## tetragonal Ruddlesden-Popper Sr3Hf2O7 (I4/mmm)
SCAN results
computed VBM–CBM gap: 4.2 eV

## MnFeB8 (P2/m), ε_[001] = -3%, uniaxial
revPBE results
computed VBM–CBM gap: 0.0 eV

## high-temperature clinoenstatite (magnesium metasilicate) (C2/c), ε_[001] = -2%, uniaxial
PBEsol0 results
computed VBM–CBM gap: 6.9 eV
expt.: unstrained MgSiO3 (enstatite, Pbca): band gap 8.8 eV (300 K, normal-incidence specular reflectance)

## SrLaCuO4 (Cmmm), -2.4% biaxial strain in the (001) plane
r²SCAN+rVV10 results
computed VBM–CBM gap: 0.0 eV

## Mg3Zn2CdS3Se3 (P31m), ε_[0001] = -2.4%, uniaxial
PBEsol results
computed VBM–CBM gap: 1.8 eV

## antifluorite disodium selenide (Fm-3m), ε = +2% along [001], all other strain components zero
GW (G₀W₀@PBE) results
computed VBM–CBM gap: 3.4 eV

## TaHf2V2N5 (R3m), at 4 GPa
revTPSS results
computed VBM–CBM gap: 0.0 eV

## GaAl3P2As2 (R3m)
rSCAN results
computed VBM–CBM gap: 1.6 eV